{"compound": "CrZn6Ga6", "space_group": "C2/m", "method": "r2SCAN", "volume per atom [A^3/atom]": 16.0}
{"compound": "Ba2WCuO6", "space_group": "I4/mmm, #139", "system": "-1% biaxial strain in the (001) plane", "method": "PBEsol", "net magnetization [μ_B/atom]": 0.08}